Calculated properties

| Crystal | Space group | Case | Theory | γ_surf [J/m^2] |
|---|---|---|---|---|
| fluorite-type CoSi2(110) surface | - | 9.4 Å film | MACE-MPA-0 (machine-learned potential) | 1.61 |
| TiSiO4 | Cmmm | (010) surface, 12.7 Å film | MACE-MPA-0 (machine-learned potential) | 0.68 |